First-principles data

- ordered Sr<sub>6</sub>Ti<sub>5</sub>Ge<sub>0.5</sub>Si<sub>0.5</sub>O<sub>18</sub>(101) slab (P2/m): r2SCAN surface energy σ 1.31 J/m²
- Pt<sub>5</sub>Cd<sub>3</sub> (P4/mmm): r2SCAN B<sub>0</sub> 182 GPa
- AgAl<sub>6</sub>O<sub>9</sub> (P2/m): r2SCAN volume 10.8 A^3/atom
- ZnBe<sub>3</sub>Se<sub>4</sub> (C2): HSE06 with spin-orbit coupling where it matters, at 300 K density of states effective mass of holes calculated with the HSE06 hybrid functional 0.81 m_0
- MnSn2 (I4/mcm): r2SCAN mass density 7.65 g/cc, decomposition energy (negative if stable) 48 meV per atom, cohesive energy (E<sub>coh</sub>) 3.21 eV/atom, Fermi-level density of states 0.36 per eV per atom
- LaY<sub>5</sub>NiCuGe<sub>4</sub> (P2/c): r2SCAN volume 23.0 A^3/atom
- TaMoTe3I (Pmna): r2SCAN+rVV10 total magnetic moment per atom 0.00 μB/atom
- ordered In<sub>0.2</sub>Al<sub>0.8</sub>N(130) slab (I-4): r2SCAN surface energy σ 2.83 J/m²
- Tl3BaV5O15 (P-1): HSE06 computed band gap 3.63 eV
- Rb<sub>4</sub>Sr<sub>2</sub>ZrNbO<sub>7</sub>N (P1): r2SCAN+rVV10 rigidity modulus 15 GPa, Young modulus 40 GPa
- LiSrAlN<sub>2</sub> (P2/m): HSEsol volume 12.3 A^3/atom
- Ni4Al5S (I4/mmm): r2SCAN total magnetic moment per atom 0.00 μB/atom
- NaCON<sub>2</sub>H<sub>4</sub>Cl (P2<sub>1</sub>2<sub>1</sub>2): a learned potential, on a structure that the potential relaxed and DFT didn't volume of the MLFF-optimized structure without DFT optimization 11.53 A^3/atom, E<sub>f</sub> (MLIP energy and geometry, not DFT-relaxed) -0.790 eV/atom, ML-potential decomposition energy (negative if stable, structure relaxed by the potential and not by DFT) 66 meV per atom
- Cr<sub>3</sub>Pt<sub>2</sub>N<sub>2</sub> (P-3m1): r2SCAN B<sub>0</sub> 226 GPa
- Sr<sub>3</sub>SnNb<sub>8</sub>O<sub>24</sub> (P-1): r2SCAN B<sub>0</sub> 106 GPa
- B4AsP3 (I-42m), (211) surface: r2SCAN surface energy σ 1.97 J/m²